DFT results

* Sn$_{2}$Ti$_{5}$ (space group C2/m): r2SCAN net magnetic moment 0.00 μB per atom
* Au$_{2}$Ti (space group I4/mmm): PBEsol net magnetic moment 0.00 μB per atom
* Zn$_{17}$Mg$_{2}$ (space group R$\bar{3}$m): r2SCAN net magnetic moment 0.00 μB per atom
* ZnNa$_{2}$O$_{2}$ (space group P2$_{1}$/c): HSE06 net magnetic moment 0.00 μB per atom
* Cd4TeSe3 (space group P-43m): B3LYP net magnetic moment 0.00 μB per atom
* AlNb$_{4}$C$_{2}$ (space group Cmcm): r2SCAN net magnetic moment 0.00 μB per atom
* CdNaAs (space group Pnma): r2SCAN net magnetic moment 0.00 μB per atom
* CaSO$_{3}$ (space group Pnma): r2SCAN net magnetic moment 0.00 μB per atom